At the PBEsol level, Al3IrCo2 (space group P-3m1, trigonal) shows a CoAl–IrAl mixing energy (Pm-3m endmembers as reference) of 6.169 meV per atom.
According to LDA, Al3Ir2Co (space group P-3m1, trigonal) has a CoAl–IrAl mixing energy (Pm-3m endmembers as reference) of 7.795 meV per atom.